DFT results

At the r2SCAN+rVV10 level, trigonal Ga2Bi2Te5 in P-3m1 shows an electronic DOS in a window of about ±0.2 eV centered on the Fermi energy of 0.333 states/eV per atom.